First-principles data

Bi2Rb (space group No. 227), neutral interstitial argon, supercell size: 24 atoms | PBEsol (remark: doubtful: the k-mesh, or the interpolation on it, may be too coarse) | density of electronic states g(E) within roughly 0.4 eV on either side of the Fermi level: 0.316 states/eV per atom
BiBa3O (space group No. 221), indium atom occupying a bismuth lattice site, substituted fraction x = 1/8 | HISS (remark: doubtful) | density of electronic states g(E) within roughly 0.4 eV on either side of the Fermi level: 0.478 states/eV per atom
LaCu2F8 (space group I422), neutral Cu vacancy, 33-atom cell | LDA | density of electronic states g(E) within roughly 0.4 eV on either side of the Fermi level: 0.444 states/eV per atom | net spin magnetic moment per cell: 0.000 Bohr magnetons | maximum atom-resolved spin moment: 0.000 Bohr magnetons
Ni6SbTe2 (space group No. 107) | r2SCAN | density of electronic states g(E) within roughly 0.4 eV on either side of the Fermi level: 0.677 states/eV per atom
Cu3Au (space group No. 139), neutral vacant copper site (site 1 of 2), supercell size: 32 atoms | BEEF-vdW | density of electronic states g(E) within roughly 0.4 eV on either side of the Fermi level: 0.298 states/eV per atom
CuZr2Hf (space group No. 123) | HISS | density of electronic states g(E) within roughly 0.4 eV on either side of the Fermi level: 0.662 states/eV per atom
CrPd9Au2 (space group P4/mmm), In substituting for Au, 1 in 4 | AM05 (remark: not the ground state; doubtful) | density of electronic states g(E) within roughly 0.4 eV on either side of the Fermi level: 1.188 states/eV per atom | net spin magnetic moment per cell: 6.162 Bohr magnetons
AlZr6Mg (space group No. 123), indium atom occupying a magnesium lattice site, substituted fraction x = 1/4 | PBEsol | density of electronic states g(E) within roughly 0.4 eV on either side of the Fermi level: 0.895 states/eV per atom
Sn2Cu4Sc3 (space group No. 157), neutral vacant scandium site, supercell size: 27 atoms | HSE06 | density of electronic states g(E) within roughly 0.4 eV on either side of the Fermi level: 0.448 states/eV per atom
La2RuNi3Si4 (space group P-4m2), neutral Si-on-Ni antisite (4-fold site), 30-atom cell | HSE12s | density of electronic states g(E) within roughly 0.4 eV on either side of the Fermi level: 0.370 states/eV per atom
IrTiGe (space group No. 194), zirconium atom occupying a titanium lattice site, substituted fraction x = 1/12 | SG4 | density of electronic states g(E) within roughly 0.4 eV on either side of the Fermi level: 0.646 states/eV per atom
Ba3In2Ge4 (space group C2/m) | HSE06 | density of electronic states g(E) within roughly 0.4 eV on either side of the Fermi level: 0.118 states/eV per atom
YLaS2 (space group No. 166), neutral vacant lanthanum site, supercell size: 28 atoms | PBEsol | density of electronic states g(E) within roughly 0.4 eV on either side of the Fermi level: 0.419 states/eV per atom
Sn2Pt7Ba3 (space group No. 12), neutral vacant tin site, supercell size: 36 atoms | HISS | density of electronic states g(E) within roughly 0.4 eV on either side of the Fermi level: 0.314 states/eV per atom
SnSi3C (space group Cm), neutral Sn vacancy (4-fold site), 30-atom cell | vdW-DF-cx | density of electronic states g(E) within roughly 0.4 eV on either side of the Fermi level: 0.205 states/eV per atom
GaPd4Y5 (space group No. 123), neutral vacant gallium site, supercell size: 40 atoms | PBEsol | density of electronic states g(E) within roughly 0.4 eV on either side of the Fermi level: 0.654 states/eV per atom